When Sn (I41/amd) is measured, the mean surface energy is 0.68 J/m² (solid at melting point). WC predicts that the (110) face of β-Sn in #141 (8.4 Å thick film) (remark: doubtful: it includes the strain energy of another functional's geometry) has a surface energy per unit area of 0.68 J m⁻².